First-principles data

r²SCAN (our DFT code, on a learned potential's structure, cutoff ev: 520, lead ang: 27, mesh ang: 28, transmission mesh ang: 130) run on a (20-21) grain boundary in Ru with O in hole 3 finished: RA = 0.567 fΩ m²
LDA (CP2K, on a learned potential's structure, grid ry: 600, mesh ang: 28, transmission mesh ang: 130) run on a (11-24) grain boundary in Ru finished: RA = 0.714 fΩ m²
LDA (SIESTA, unrelaxed, basis: single-ζ polarised, mesh ang: 24, reach ang: 9, transmission mesh ang: 90) run on Cu Σ3(111) grain boundary with a vacancy at the loose site and substitutional S at the tight site (3-fold supercell) finished: RA = 0.829 fΩ m²
LDA (CP2K, unrelaxed, basis: double-ζ polarised, grid ry: 600, mesh ang: 28, transmission mesh ang: 130) run on Mo Σ9(221) grain boundary (structure 2) finished: RA = 0.953 fΩ m²